α-gallium(III) nitride, Mg_Ga defect, charge 0, spin 1/2, about C1 symmetry, nucleus: Ga with 4 N at 1.91 to 1.96 Å, 1.91 Å from the atom with the most spin, mean of 2 alike, the higher in isotropic coupling's size of 2 such by r2SCAN on HSE06 geometries (remark: may not be the lowest state of this charge; the cell is far too small for this state; the isotropic part lacks core polarization; in a test radical the isotropic part was over 25% off the all-electron value) → isotropic ⁶⁹Ga hyperfine coupling a -27.8 MHz, axial ⁶⁹Ga hyperfine coupling b (A∥ = a + 2b) 1.17 MHz